When milotaite (PdSbSe) is calculated with DFT-r2SCAN, the DOS(EF) (with SOC) is 0.42 per eV per atom.